First-principles data

We ran HSE06 on CoIn6O12 (R-3, No. 148) and found that its calculated minimum vertical gap between the valence and conduction bands is 0.40 eV.